Calculated properties

PBEsol predicts that orthorhombic ordered Ba0.25Sr0.5Ca0.25Se (#65) (-0.75% biaxial strain in the (010) plane) has a static permittivity of 12.0.
r2SCAN gives tetragonal CaMo2O4 (#141) a mean electron mass of 0.69 electron masses.
HSE03 gives rhombohedral BaGaPtSr (#160) (at 2 GPa) a calculated band gap of 0.00 eV.
sX-LDA predicts that trigonal HfPtSe6Zr (#156) (-1% biaxial strain in the (0001) plane) (remark: doubtful: the gap is so narrow that the bands may be crossed or inverted) has a calculated smallest direct gap of 1.135 eV.